DFT results

r²SCAN+rVV10 run on Gd-substituted AlN in the layered hexagonal phase, kept flat, with Gd at 33.3% cation-site occupancy, clamped to the wurtzite phase's (0001) plane at +3% biaxial strain, one quasi-random Al32Gd16N48 cell (remark: not checked against measurements) finished: energy relative to the wurtzite film = 237.5 meV per formula unit
B2GP-PLYP-D3(BJ)//ωB97X-D3(BJ) run on the gas-phase dissociative electron attachment e⁻ + CHF2I → CF2I + H⁻ (remark: not checked against measurements) finished: thermochemical threshold E_th(0 K) = 3.57 eV